Simulation summary

face-centered cubic Rh, -1% biaxial strain parallel to (110) / AM05 / density of states within about 0.2 eV of the Fermi energy 1.249 states/eV per atom / mean carrier speed at the Fermi energy 6.319 10⁵ m/s / strain energy 5.784 meV atom⁻¹ / direction-averaged in-plane stress σip (positive for tension) -6.629 GPa
cubic C4H12Br4FeP (space group F-43m), +1% biaxial strain parallel to (001) / DFT-LDA / total magnetic moment per atom 0.23 μB per atom
cubic RbPbRhF6 (space group F-43m), under 6 GPa pressure / WC / average electron effective mass 0.76 m_0
rhombohedral InGaCdO4 (space group R3m), in the unit cell of InGaZnO4 / DFT (PBEsol) / theoretical band gap Eg 1.03 eV